First-principles data

With r2SCAN+U, we obtain for Sr2BiCrO6 in C2/m a C<sub>44</sub> of 32.7 GPa, a C<sub>55</sub> of 85.7 GPa, a C<sub>66</sub> of 34.8 GPa, a C<sub>15</sub> of -1.0 GPa, a C<sub>25</sub> of -9.4 GPa and a C<sub>35</sub> of -11.6 GPa.
Calculations on SrPtGeO<sub>6</sub> in No. 163 with r2SCAN yield a C<sub>11</sub> of 228 GPa, a C<sub>12</sub> of 111 GPa, a C<sub>13</sub> of 64.7 GPa, a C<sub>33</sub> of 125 GPa, a C<sub>44</sub> of 43.6 GPa and a C<sub>15</sub> of 18.4 GPa.
Calculations on Cu2Si in C2/c with r2SCAN yield a C<sub>46</sub> of 1.6 GPa.
Calculations on Ba<sub>7</sub>Au<sub>4</sub>O in No. 12 with r2SCAN yield a C<sub>44</sub> of 17.9 GPa, a C<sub>55</sub> of 8.1 GPa, a C<sub>66</sub> of 6.5 GPa, a C<sub>15</sub> of 6.4 GPa, a C<sub>25</sub> of -4.8 GPa and a C<sub>35</sub> of -4.3 GPa.